Computed values

Calculations on the nitrogen dangling bond backed by one aluminum and two gallium atoms in the vicinity of the Al2O3/Al0.25Ga0.75N(0001) interface (1.1 Å into the Al0.25Ga0.75N from interface 2, the N face, (000-1), of Al0.25Ga0.75N against Al2O3, total charge 0, reaction: N-H + H′2 → N-H′ + HH′) with HISS (remark: one path at one site in one model; not checked against measurements) yield an ETS − EIS of 2.92 eV, an activation energy for the reverse reaction, Ea,r of 2.92 eV and an energy difference between final and initial states, E_f − Ei of 0.00 eV. Calculations on an N vacancy near the interface of h-BN on monolayer WSe2 (1.9 Å into the h-BN from interface 1, total charge +1, reaction: the N vacancy + H2 → 2 H on its cations) with HISS (remark: one path at one site in one model; an end point may not be fully relaxed; may include a change elsewhere in the stack; not checked against measurements) yield an ETS − EIS of 0.17 eV, an activation energy for the reverse reaction, Ea,r of 2.23 eV and an energy difference between final and initial states, E_f − Ei of -2.06 eV. Calculations on the oxygen vacancy near the interface between Al2O3 and Ga-terminated GaAs(001) (1.1 Å into the amorphous Al2O3 from interface 1, the upper cation-terminated (001) face of GaAs against Al2O3, total charge +1, reaction: H in the O vacancy → the vacancy + H on a nearby anion) with r2SCAN (remark: one path at one site in one model; not checked against measurements) yield an ETS − EIS of 1.39 eV, an activation energy for the reverse reaction, Ea,r of 0.64 eV and an energy difference between final and initial states, E_f − Ei of 0.75 eV. With HSE06, we obtain for a trivalent silicon center bonded to two Si and one O near the interface of (001) silicon with a SiO2 interlayer capped by HfO2 (model 2) (0.5 Å into the Si from interface 1, the upper (001) face of Si against SiO2, total charge +1, reaction: Si-H + H in a bond of the channel → bare Si + H2) (remark: one path at one site in one model; this method missed its lab check) an ETS − EIS of 1.18 eV, an activation energy for the reverse reaction, Ea,r of 0.76 eV and an energy difference between final and initial states, E_f − Ei of 0.42 eV. With HSE06, we obtain for a near-interface Si dangling bond with three O neighbours in SiO2/Si(001) (model 2) (2.6 Å into the amorphous SiO2 from interface 1, total charge 0, reaction: Si• + NH3 → Si-NH2 + H) (remark: one path at one site in one model; the released atom ends up bonded, not free; an end point may not be fully relaxed; a higher saddle may be missing; more than one step, with one saddle converged; not checked against measurements) an ETS − EIS of 0.53 eV. With RPBE, we obtain for a near-interface Ge dangling bond with two O and one Ge back-bonds at GeO2 on Ge(001) (model 2) (1.1 Å into the amorphous GeO2 from interface 1, total charge 0, reaction: Ge• + H2 → Ge-H + H) (remark: one path at one site in one model; not checked against measurements) an ETS − EIS of 1.56 eV. With HSE06, we obtain for a regular O atom near the interface of amorphous Al2O3 on amorphous InGaZnO4 (1.4 Å into the amorphous Al2O3 from interface 2, total charge +1, reaction: among the atoms of O-H, a step that breaks In-O, In-O, In-O, Zn-O, O-Al, O-H, Al-O and Al-O and forms In-O, In-O, In-O, O-Al, O-Al and O-H) (remark: one path at one site in one model; a more direct path may be much lower; may include a change elsewhere in the stack; not checked against measurements) an ETS − EIS of 1.93 eV. With HISS, we obtain for a Si dangling bond (backed by two Si and one Ge, a centre of the Pb family) near the interface of SiO2 on Si0.75Ge0.25(001) strained to Si (0.9 Å into the Si0.75Ge0.25 from interface 1, total charge 0, reaction: Si-H → bare Si + H on a nearby anion) (remark: one path at one site in one model; the same calculation in HSE06 missed its lab check) an ETS − EIS of 2.28 eV, an activation energy for the reverse reaction, Ea,r of 0.13 eV and an energy difference between final and initial states, E_f − Ei of 2.15 eV.